{"compound": "H2N–Si(O)(O)–NH–Si–OH dimers", "method": "DFT (PBE)", "strain and steric energy penalty [eV per dimer]": 0.09, "electron removal energy [eV]": 3.35}
{"compound": "Re₂ZnSi₃", "space_group": "P4/nmm, #129", "method": "a learned potential, on a structure that the potential relaxed and DFT didn't", "equilibrium volume V_0 from ML force field relaxation only (no DFT relaxation) [A^3/atom]": 13.32, "formation energy from a machine-learning potential on its own relaxed structure without DFT relaxation [eV/atom]": -0.227, "energy relative to competing phases from a machine-learning potential, on a geometry optimized with the potential but not with DFT [meV per atom]": 87}
{"compound": "CsCl-type ThSe", "method": "DFT (r2SCAN)", "surface energy for the energetically favored orientation and termination [J/m2]": 0.68, "work function ϕ of the energetically favoured termination of the easiest-to-form crystal face [eV]": 3.03}
{"compound": "(100)-oriented TlNbOCl₄ surface", "space_group": "C2, #5", "method": "band alignment in G0W0 (on r²SCAN's bands)", "IP (G0W0, most stable surface) [eV]": 8.71, "depth of the G0W0 quasiparticle conduction band edge below the vacuum level [eV]": 5.15}
{"compound": "Si: the Si(001) surface with 1 Al and 2 O added, structure a6e452", "method": "Our DFT code (PBEsol)", "net change in energy since the start [eV]": 0.01}
{"compound": "(0001)-oriented GaAlS₃ surface", "space_group": "R-3m, #166", "method": "HSE06, with the vacuum from r²SCAN+rVV10", "HSE06 E_vac − E_VBM at the most stable surface [eV]": 7.90}
{"compound": "YNbSi", "space_group": "P4/nmm, #129", "method": "the learned potential PET-MAD, at its own relaxed structure and not DFT's", "equilibrium volume predicted by a machine-learned interatomic potential [A^3/atom]": 20.72, "ML-potential energy of formation for structures optimised with the same potential [eV/atom]": -0.698, "formation energy with respect to competing phases, with relaxations and energies from the same ML interatomic potential [meV per atom]": -6}
{"compound": "BaThBi₄", "space_group": "Cmcm, #63", "method": "r²SCAN+rVV10", "net spin moment [μB/atom]": 0.00}
{"compound": "Nd₂RhSn₆", "space_group": "I4mm, #107", "method": "DFT (r2SCAN)", "volume [A^3/atom]": 25.7}
{"compound": "(11-21)-oriented ThIr₃B₂ surface", "space_group": "P6/mmm, #191", "method": "DFT (PBE)", "specific surface energy [J/m2]": 1.82}
{"compound": "delta-Ni₂Al₃", "method": "DFT (r2SCAN)", "volume [A^3/atom]": 13.5}
{"compound": "PbNiTeO₆", "space_group": "P312, #149", "method": "r²SCAN+U", "density [g/cm3]": 6.81, "decomposition energy ΔE_d (compound minus competing phases) [meV per atom]": 49}
{"compound": "TiN/2.1 nm HfO₂/0.4 nm SiO₂ (cap plane: 2 Al + 1 Zr, O-plane vacancies: 3, contact-plane vacancies: 4)", "method": "drift-diffusion with the PBEsol/HSE06 barrier", "threshold voltage V_th [V]": 1.01, "sheet carrier concentration in the channel [10¹²/cm²]": 9.57e-06}
{"compound": "WSe₂ doped to 10^20.6 cm⁻³ with niobium and grown at 1100 °C with the anion chemical potential a fraction 0.75 of the way from the anion-poor to the anion-rich limit", "method": "VASP (PBEsol)", "log10 hole carrier concentration (cm-3)": 20.60, "acceptor binding energy [eV]": 0.0789, "log10 of the solubility limit in cm⁻³": 21.22, "dopant supersaturation [eV]": -0.436}
{"compound": "LiTa₂Al₃", "space_group": "P4/mmm, #123", "method": "a learned potential, on a structure that the potential relaxed and DFT didn't", "equilibrium volume V_0 from ML force field relaxation only (no DFT relaxation) [A^3/atom]": 16.42, "formation energy from a machine-learning potential on its own relaxed structure without DFT relaxation [eV/atom]": -0.192, "energy relative to competing phases from a machine-learning potential, on a geometry optimized with the potential but not with DFT [meV per atom]": 87}
{"compound": "Ga-doped SiGe (20% Ge, [Ga] = 10^19.4 cm⁻³) grown at 650 °C", "method": "HSE (25% exact exchange in Si, 33% in Ge) defect energies with mass action", "remark": "an upper limit", "compensating charge density (log10 of the value in cm⁻³)": 12}